Compound; Space group; Case; Theory; Result
MoSi2-type Au2Al; -; -3% uniaxial deformation along [001]; r2SCAN; "D(E) averaged from about 0.2 eV below to about 0.2 eV above EF 0.245 states/eV per atom; mean carrier speed at the Fermi energy 11.74 10⁵ m/s; E(ε) − E(0) 4.508 meV atom⁻¹; σ_uniaxial (tensile > 0) -2.015 GPa"
TaW; R-3m; -; optB88-vdW; "D(E) averaged from about 0.2 eV below to about 0.2 eV above EF 1.139 states/eV per atom; mean carrier speed at the Fermi energy 4.943 10⁵ m/s"
Ni2GeSi; Pmc21; -; PBE; D(E) averaged from about 0.2 eV below to about 0.2 eV above EF 0.305 states/eV per atom
orthorhombic PdHg2Zn; Pmm2, no. 25; -; PBEsol; "D(E) averaged from about 0.2 eV below to about 0.2 eV above EF 0.325 states/eV per atom; mean carrier speed at the Fermi energy 9.160 10⁵ m/s"
TaNb4N5; Cm; -3% uniaxial strain along [001]; r2SCAN; "D(E) averaged from about 0.2 eV below to about 0.2 eV above EF 0.080 states/eV per atom; E(ε) − E(0) 20.76 meV atom⁻¹; σ_uniaxial (tensile > 0) -20.43 GPa"
rhombohedral B5N4P; R3m, no. 160; (0001)-plane biaxial strain: -3%; PBE; "D(E) averaged from about 0.2 eV below to about 0.2 eV above EF 0.088 states/eV per atom; E(ε) − E(0) 16.82 meV atom⁻¹; mean in-plane stress σ∥ (positive = tensile) -16.59 GPa"
TiWN2; R-3m; -; LDA; "D(E) averaged from about 0.2 eV below to about 0.2 eV above EF 0.506 states/eV per atom; mean carrier speed at the Fermi energy 6.322 10⁵ m/s"
Hf3MoN4; Cmmm; -; LDA; D(E) averaged from about 0.2 eV below to about 0.2 eV above EF 0.269 states/eV per atom
hexagonal LiB; P63/mmc, no. 194; -; PBEsol; "D(E) averaged from about 0.2 eV below to about 0.2 eV above EF 0.152 states/eV per atom; mean carrier speed at the Fermi energy 5.942 10⁵ m/s"
Mn3RhN; Pm-3m; at 12 GPa; r2SCAN; D(E) averaged from about 0.2 eV below to about 0.2 eV above EF 1.212 states/eV per atom
tetragonal Pb2Sn2O5Te; I422, no. 97; 2 GPa; r2SCAN; D(E) averaged from about 0.2 eV below to about 0.2 eV above EF 0.147 states/eV per atom
tetragonal Mg2PtAg; P4/mmm, no. 123; [100]–[001] shear strain: +3.6%; PBEsol; "D(E) averaged from about 0.2 eV below to about 0.2 eV above EF 0.331 states/eV per atom; mean carrier speed at the Fermi energy 7.918 10⁵ m/s; shear stress τ 2.565 GPa"